Computed values

Within B2GP-PLYP-D3(BJ)//ωB97X-D3(BJ), the Cl⁻ + RuCl2(NH2)⁺ ion-pair channel of gas-phase RuCl3(NH2) under electron impact (remark: not checked against measurements; spin-contaminated) is found to have a thermochemical threshold Eth(0 K) of 7.99 eV.